Calculated properties

Cu-Ir-Mg compound Cu2IrMg (#123); PBEsol; cell volume per atom: 13.2 Å³/atom
Mg-Co-In compound MgCo2In (#225); r2SCAN+rVV10; electronic DOS in a window of about ±0.2 eV centered on the Fermi energy: 0.534 states/eV per atom; average vF: 4.371 10⁵ m/s
ZnCd2C3N6 (#12), (010) biaxial strain, ε = +1%; PET-MAD-S 1.6 (machine-learned potential); cell volume per atom: 12.3 Å³/atom
barium manganese sulfide Ba3Mn2S6 (#139); optPBE-vdW; electronic DOS in a window of about ±0.4 eV centered on the Fermi energy: 0.332 states/eV per atom; spin polarisation in the vicinity of the Fermi level: 75.13 %; maximum atom-resolved spin moment: 3.578 μB
RbK2H2F (#139), ε_biax = +1.5% in the (001) plane, all other strains zero; PBEsol (remark: without LO-TO splitting); highest-frequency Γ mode without LO–TO splitting: 737 1/cm
RbCaAt3 (#194); HSE06; theoretical band gap: 3.30 eV
Ag2In2Te3Se (C2); OFR2 (remark: doubtful: the gap is so narrow that the bands may be inverted); orientationally averaged effective hole mass (harmonic average): 0.095 m0
Ti4CN3 (#10); r2SCAN+SOC; electronic DOS in a window of about ±0.2 eV centered on the Fermi energy: 0.335 states/eV per atom
copper thallium aluminum selenide Cu2TlAlSe4 (#121); HSE06; electron band mass: 0.09 m0
lithium indium oxide LiInO2 (#122); MACE-MPA-0 (machine-learned potential); c44: 43.21 GPa; νH: 0.329
Rb2PdS2 (Immm); r2SCAN+D3(BJ); total (electronic + ionic) dielectric constant: 8.1
strontium gold silicide SrAuSi (#187); PBEsol; cell volume per atom: 23.9 Å³/atom
zinc tin oxide ZnSnO3 (#38); r2SCAN; formation energy: -1.48 eV/atom
Si2GeC (#8); PBEsol; theoretical band gap: 0.00 eV
Ta-Ru-Ni-Co compound Ta2Ru2NiCo3 (#12); PET-OMat-S (machine-learned potential); lowest zone-centre optic mode frequency (negative when imaginary): 71.78 1/cm
Mn2Co4Al3In3 (I4/mmm); PBEsol; electronic DOS in a window of about ±0.4 eV centered on the Fermi energy: 0.615 states/eV per atom; spin polarisation in the vicinity of the Fermi level: -12.51 %; shear modulus (VRH average): 65.29 GPa; polycrystalline Young's modulus (Hill): 169.8 GPa; c11: 237.4 GPa; c12: 89.93 GPa
YFe2SiP (#107); SevenNet-l3i5 (machine-learned potential); bulk modulus: 144 GPa
Z-phase TaCrN (#129), (100) biaxial strain, ε = -0.5%; HISS; theoretical band gap: 0.00 eV
Zr4CN3 (#139); AM05; electronic DOS in a window of about ±0.2 eV centered on the Fermi energy: 0.289 states/eV per atom
ordered Sc0.5Al0.5N (#166), P = 16 GPa; LAK; cell volume per atom: 9.4 Å³/atom
L1₂-ordered Pt3Ag, uniaxial strain ∥ [001]: +0.8%; rVV10 (remark: doubtful); electronic DOS in a window of about ±0.2 eV centered on the Fermi energy: 1.003 states/eV per atom
Ga7P6As (R3m); PBEsol0; theoretical direct band gap: 2.749 eV
Ca-Mg-Zn-Al compound CaMgZnAl (#216); OFR2; formation energy: -0.14 eV/atom
Li2CuPS4 (#82); PET-OMAD-S (machine-learned potential); shear modulus (VRH average): 18.02 GPa; polycrystalline Young's modulus (Hill): 47.91 GPa; c11: 65.25 GPa; c12: 32.00 GPa; c13: 42.09 GPa; c33: 59.16 GPa
barium gallium silicide Ba2GaSi (#38); HSE06; theoretical band gap: 0.00 eV
NaCl-type CsF, uniaxial strain ∥ [001]: -0.8%; rSCAN; theoretical band gap: 6.08 eV [experimental value: unstrained CsF (Fm-3m): band gap = 10.0 eV]
barium strontium ruthenium selenide Ba2SrRuSe6 (#148); PBEsol (remark: without LO-TO splitting); highest-frequency Γ mode without LO–TO splitting: 221 1/cm
CdIn2GeSb2As2 (#42); PBEsol; formation energy: -0.04 eV/atom
Cu2GeS3 (#44); MACE-MPA-0 (machine-learned potential); cell volume per atom: 18.7 Å³/atom
cobalt hafnium niobium silicide Co4HfNbSi4 (#65), at the lattice parameters of Co4HfZrSi4; r2SCAN+rVV10; electronic DOS in a window of about ±0.2 eV centered on the Fermi energy: 0.456 states/eV per atom
magnesium mercury beryllium sulfide MgHg2Be3S6 (#8); GW (G0W0@r2SCAN); theoretical band gap: 2.89 eV
lanthanum copper zinc silicide La2CuZnSi2 (#187); r2SCAN; phonon-limited basal-plane resistivity at 300 K: 84.27 uOhm cm; e-ph resistivity at 300 K (I ∥ c): 969.3 uOhm cm; electron-phonon coupling parameter: 0.750; average distance an electron travels between collisions at 300 K: 2.025 nm